Ru2Al3 [I4/mmm], Zn on Ru's site
functional: r²SCAN
q$_{Bader}$(Zn): -0.64 e
atomic magnetic moment of zinc: 0 μ_B
relaxation volume: 2.9 Å³
closest Zn-Al contact: 2.64 Å
closest Zn-Ru contact: 2.79 Å

Ni$_{2}$Al$_{3}$ [#164], zinc diffusion via vacancies, substitutional on the Al site, paired with V_Al
functional: r²SCAN
QTAIM (Bader) net atomic charge of Zn at the saddle point: 0.05 e
magnetic moment of Zn at the transition state: 0 μ_B
transition-state relaxation volume: -2.3 Å³
shortest Zn-Ni interatomic distance at the saddle point: 2.46 Å
shortest Zn-Al interatomic distance at the saddle point: 2.68 Å

zinc interstitial in amorphous SiBCN with 8% hydrogen, charge state 0, ground-state site in each structural model, averaged over models
functional: r²SCAN
remark: the glass is a bond-switching model; the guest binds to a flaw of the glass in some cells
QTAIM charge of Zn: 1.15 e
net spin magnetization: 0.0 μ_B

cobalt disilicide [#225], Zn$_{Co}$ center
functional: r²SCAN
q$_{Bader}$(Zn): -0.50 e
atomic magnetic moment of zinc: 0 μ_B
relaxation volume: 6.9 Å³
closest Zn-Si contact: 2.44 Å

clean wurtzite ZnO(10-10), surface Zn atom (bonded to 3 O, and to Si of the adsorbate; 0.3 Å above the adsorbate-free surface's top heavy atom) beside the adsorbed product of the step Si2Cl6 → SiCl3* + SiCl3* (SiCl3 = trichlorosilyl), θ = 0.75 nm⁻²
functional: r2SCAN on r2SCAN+rVV10 geometries
remark: the product may have lower forms
ground-state Bader charge of Zn: 0.98 e
Bader charge on Zn in the core-hole state, including the charge of the hole: 1.44 e

zinc blende ZnS, H$_{i}$-V$_{S}$ associate, charge +1, atom: Zn with 1 H at 1.79 Å and 3 S at 2.33 to 2.39 Å, 1.8 Å from the defect
functional: r²SCAN
ground-state Bader charge of Zn: 0.91 e
shift in the QTAIM atomic charge of Zn from its value in the defect-free crystal: -0.03 e